Calculated properties

At the HSE06 with spin–orbit coupling level, holes in Li2CaTa2O7 (space group Cmcm) shows a Seebeck coefficient at 300 K (doping 1e+18 per cm³) of 733 μV/K, a Seebeck coefficient at 300 K (doping 1e+19 per cm³) of 535 μV/K, a Seebeck coefficient at 300 K (doping 1e+20 per cm³) of 340 μV/K and a Seebeck coefficient at 300 K (doping 1e+21 per cm³) of 163 μV/K. At the HSE06 with spin–orbit coupling level, conduction-band electrons in AlTi4N3 MAX phase shows a Seebeck coefficient at 300 K (doping 1e+18 per cm³) of 4 μV/K, a Seebeck coefficient at 300 K (doping 1e+19 per cm³) of 4 μV/K, a Seebeck coefficient at 300 K (doping 1e+20 per cm³) of 2 μV/K and a Seebeck coefficient at 300 K (doping 1e+21 per cm³) of -31 μV/K. At the r²SCAN+rVV10 level, BOF (space group Cm, No. 8) (remark: without LO-TO splitting) shows a highest zone-center phonon of 1354 cm⁻¹. According to r2SCAN, ringwoodite (Mg2SiO4) has a rms displacement along one axis at 0 K (Mg) of 0.047 Å, a rms displacement along one axis at 0 K (Si) of 0.038 Å and a rms displacement along one axis at 0 K (O) of 0.049 Å. At the r²SCAN+rVV10 level, C12H14CuN4O5 (space group C2, No. 5) shows an isochoric specific heat at 298 K of 1.01 J/(g K). According to r²SCAN with spin–orbit coupling, p-type carriers in Lu(OH)2Cl (space group P21/m, No. 11) has a highest power factor over relaxation time (300 K) of 7.7 ×10¹⁰ W/(m K² s), a highest power factor over relaxation time (600 K) of 21 ×10¹⁰ W/(m K² s) and a highest power factor over relaxation time (900 K) of 33 ×10¹⁰ W/(m K² s). According to HSE06 with spin–orbit coupling, conduction-band electrons in Ba2PdO3 (space group Immm, No. 71) has a Seebeck coefficient at 600 K (doping 1e+18 per cm³) of -626 μV/K, a Seebeck coefficient at 600 K (doping 1e+19 per cm³) of -428 μV/K, a Seebeck coefficient at 600 K (doping 1e+20 per cm³) of -238 μV/K and a Seebeck coefficient at 600 K (doping 1e+21 per cm³) of -84 μV/K. At the r²SCAN+rVV10 level, InSbSe2 (space group R-3m) shows a states at Fermi level with spin-orbit coupling of 0.04 per eV per atom.